Simulation summary

Formula  Symmetry  Case  Theory  EA [eV]
triclinic C24H22Na2O12P4  P-1, No. 2  (110) slab, H (out of H3C2PO) termination above 2 O, HO, half a plane of H, half a plane of H, HC, P, H2C2PO (out of H3C2PO) and C, from the bulk band edges  hybrid DFT (HSE06)  3.64
tetragonal Ag2InGaTe4  I-4, No. 82  (101) slab, Te termination above Ga, Te and In, from the bulk band edges  r2SCAN+rVV10  4.55
rhombohedral Na4CdP2  R-3m, No. 166  (10-11) slab, Na termination above Na and P, from the bulk band edges  r2SCAN+rVV10  1.78
Nb3Cl8  P-3m1  (0001) surface, ending in Cl over 3 Cl, from the bulk band edges  r2SCAN+rVV10  4.44
monoclinic FeMo2S4  C2/c, No. 15  (001) slab, half a plane of Fe termination above S, from the bulk band edges  DFT (r2SCAN)  3.52
pyroxene-type BiGaO3  -  (001) slab, half a plane of O termination above Ga, from the bulk band edges  hybrid DFT (HSE06)  3.97
tetragonal BaAl4Sb2O12  I4/m, No. 87  (101) slab, Al termination above 2 O, from the bulk band edges  hybrid DFT (HSE06)  1.65
monoclinic Fe(BF4)2  C2/m, No. 12  (100) slab, half a plane of F termination above B, half a plane of F and 2 F, from the bulk band edges  hybrid DFT (HSE06)  4.54
alpha-NaNH2  Fddd  (111) surface, ending in H over H and N, from the bulk band edges  DFT (r2SCAN)  2.00
tetragonal Ba3CrO5  I4/mcm, No. 140  (101) slab, half a plane of O termination above O and Ba, from the bulk band edges  r2SCAN+U  1.81
monoclinic Ba2Pt3O8  C2/m, No. 12  (111) slab, O termination above PtO, from the bulk band edges  hybrid DFT (HSE06)  2.70
MgCdSi2P4  I-4  (001) surface, ending in half a plane of CdSi over 2 P, from the bulk band edges  hybrid DFT (HSE06)  3.30